isolated Nb adatom at the A-type step (square microfacet) of Re(0001); transition-state theory on r2SCAN+rVV10 (remark: this method missed its lab check on barriers; the prefactor is assumed, and may be tenfold off); exchange rate per path for step descent at 25 °C: 150 s⁻¹; exchange rate per path for step descent at 100 °C: 17000 s⁻¹; exchange rate per path for step descent at 250 °C: 3.8e+06 s⁻¹; exchange rate per path for step descent at 400 °C: 7.5e+07 s⁻¹